the reaction TiCpCl3(g) → 1/4 TiC(s) + 7/2 C(s) + 3/4 TiCl4(g) + 5/4 CH4(g) by optB88-vdW//rev-vdW-DF2 (remark: this method missed its lab check, putting depositions too far uphill) -> electronic reaction energy -1.55 eV, reaction free energy with each gas at 1 bar (200 °C) -2.13 eV, reaction free energy with each gas at 1 bar (300 °C) -2.23 eV, reaction free energy with each gas at 1 bar (400 °C) -2.32 eV
amorphous Ti38B25N37 with one Ti atom replaced by Pd, site average by PBEsol on r2SCAN geometries (remark: not checked against measurements; a learned potential made the glass) -> substitution energy (against bulk Pd and bulk Ti) 2.95 eV
the gas-phase ligand exchange MoO2F2 + TiCl4 → MoO2ClF + TiCl3F by ωB97X-D3(BJ) -> Mo-Cl distance (new bond in the first product) 2.24 Å, Mo-Cl Mayer bond order (new bond in the first product) 0.99, Hirshfeld charge on the Mo in the first product 0.99 e, Ti-F distance (new bond in the second product) 1.73 Å, Ti-F Mayer bond order (new bond in the second product) 1.03, Hirshfeld charge on the Ti in the second product 0.52 e
regular Si-Si bond with added N near the interface of SiO2 on Si(001), within non-crystalline SiO2, 0.2 Å from interface no. 2 by HSE (remark: one site in one model) -> net spin moment (charge state 0) 1 μB, length of the N atom's shortest bond, to Si (charge state 0) 1.711 Å, intrinsic atomic orbital (IAO) charge of the N atom (charge state 0) -1.10 e, largest Hirshfeld spin of one atom, on Si (charge state 0) 0.33 μB
zirconium boride (ZrB2) (space group P6/mmm), interstitial vanadium diffusion by r²SCAN (remark: not checked against measurements) -> migration barrier (within the (001) plane) 1.09 eV, migration barrier (in all three dimensions) 1.22 eV
amorphous gallium-zinc oxide (2:1 Ga:Zn), O atom (neighbours Ga at 1.84 Å (which has 5 O), Ga at 1.86 Å (4 O), Ga at 1.96 Å (3 O); 2.85 Å from the defect) at an O vacancy (charge 0; the missing O was bonded to 3 Ga; nearest metals Ga at 1.5 Å, Ga at 1.9 Å, Ga at 2.2 Å, Ga at 3.1 Å and Zn at 3.4 Å) by r2SCAN ΔSCF (remark: not checked against measurements; a learned potential made the glass; includes a lasting rearrangement of the glass) -> core-level O 1s binding-energy shift (relative to its element's mean in the defect-free film) 0.06 eV
aqueous [Sn(C2H4NO2)(OH)4]⁻, octahedral, singlet, ligand bound by 1 amine N and 1 carboxyl O; ligand, in any protonation state: glycinate by B3LYP-D4/C-PCM with 12 explicit outer waters -> mean bond length from Sn to the ligand's carboxyl O 2.154 Å, mean bond length from Sn to the ligand's amine N 2.229 Å, mean bond length from Sn to hydroxide 2.067 Å, number of hydrogen bonds donated to the outer waters 4, number of hydrogen bonds accepted from the outer waters 10
pristine platinum (111) substrate, C atom (in C9H15Pt; bonded to 3 C and Pt) of the adsorbed product of the step Pt(MeCp)Me3 → C9H15Pt* + H* (Pt(MeCp)Me3 dissociates at a C-H bond of the ring's methyl), adsorbed at a surface density of 0.94 × 10¹⁴ per cm² by RPBE ΔSCF on r2SCAN+rVV10 geometries (remark: not checked against measurements; the program warned about the relaxation's electronic state; the product may have lower forms) -> core-level C 1s binding-energy shift (relative to C bonded to 3 C and Pt in gaseous Pt(MeCp)Me3, after adding the adsorbate-free surface's work function) -0.32 eV
gas-phase reaction Ru(acac)2(CO) + SiH3OH → RuH(OSiH3)(acac)2(CO), second reactant: a molecular model of a lone silanol, in its smallest model; surface modeled: silica; acac: acetylacetonate by transition-state theory with Eckart tunneling on PW6B95-D3(BJ)//ωB97X-D3(BJ) (remark: not checked against measurements) -> log10 of the rate constant in cm³ molecule⁻¹ s⁻¹ (100 °C, high-pressure limit) -33.1, log10 of the rate constant in cm³ molecule⁻¹ s⁻¹ (200 °C, high-pressure limit) -29.4, log10 of the rate constant in cm³ molecule⁻¹ s⁻¹ (300 °C, high-pressure limit) -26.9, log10 of the rate constant in cm³ molecule⁻¹ s⁻¹ (400 °C, high-pressure limit) -25.1
argon at the coincidence-lattice interface of copper (111) with the (0001) face of β-phase Si3N4, site of lowest segregation energy, one solute atom per 0.50 nm², near-coincidence match of 9:1 surface cells, in-plane rotation 0°, misfit accommodated by straining Si3N4 -0.3% and -0.3% by r²SCAN (remark: an idealized interface, with no sites tried inside the Si3N4) -> shortest Ar-Cu distance from the solute 2.45 Å, shortest Ar-N distance from the solute 2.77 Å, shortest Ar-Si distance from the solute 3.10 Å, Bader charge of the Ar solute -0.10 e, Voronoi volume of the Ar solute 16.5 Å³
gallium phosphide (GaP), complex formed by Ga-site Cd and Ga-site Zn, minimum-energy configuration at every charge state by r²SCAN (remark: the pair may not be bound; not checked against measurements) -> lowest principal value of the elastic dipole (positive if it expands the crystal) (charge -2, Fermi level at the valence band top) 4.4 eV, middle principal value of the elastic dipole (positive if it expands the crystal) (charge -2, Fermi level at the valence band top) 4.4 eV, highest principal value of the elastic dipole (positive if it expands the crystal) (charge -2, Fermi level at the valence band top) 4.8 eV
perovskite-type SrZrO3 with 2 Ga on the Zr sublattice and 1 vacancy on the O sublattice per 8 formula units, most stable configuration found, relaxed to zero stress, Amm2, apc ≤ bpc ≤ cpc, single-domain at 0 K, fixed strain by LDA (remark: the same calculation in r2SCAN+rVV10 missed its lab check; the cell is polar, so this may be a frozen ferroelectric's response; its symmetry isn't settled) -> mean static permittivity 34.6, static permittivity along a 35.4, static permittivity along b 35.4, static permittivity along c 32.9
single H atom on a pristine freestanding 1H-WS2 monolayer by HSE06-D3(BJ) on r2SCAN+rVV10 geometries (remark: barely checked against measurements) -> binding energy (at its deepest site, against the free atom, positive if bound) 0.41 eV, energy relative to ½ H2 (at its deepest site) 1.85 eV
tantalum phosphide (TaP) (space group I4_1md), freestanding (001) thin film (t = 2.85 nm), 20-atomic-layer slab with different top and bottom surfaces, top terminated by Ta, at 300 K, in-plane transport along the better-conducting <100> direction, site-projected within atomic spheres by r²SCAN (remark: magnetic here, unlike the bulk, perhaps spuriously; functionals differ widely on its moments) -> share of the ballistic conductance (layer 13 from the top, Ta) 4.5 %, share of the ballistic conductance (layer 14 from the top, P) 0.6 %, share of the ballistic conductance (layer 15 from the top, Ta) 5.1 %, share of the ballistic conductance (layer 16 from the top, P) 1.2 %, share of the ballistic conductance (layer 17 from the top, Ta) 7.7 %, share of the ballistic conductance (layer 18 from the top, P) 1.5 %
regular Si atom (as a self-trapping site) near the interface of amorphous SiO2 on amorphous InGaZnO4 (model 2), at a depth of 6.1 Å in amorphous SiO2 from interface 2, 4-fold coordinated by O by TASK (remark: one site in one model; shallow levels aren't counted) -> stable charge across the gap of amorphous InGaZnO4 0.00 e
the gas-phase dissociative ionization e⁻ + SiCl2(OtBu) → SiCl2 + OtBu⁺ (rearranged) + 2 e⁻ by CCSD(T)//ωB97X-D3(BJ) (remark: not checked against measurements) -> thermochemical threshold energy at 0 K 9.09 eV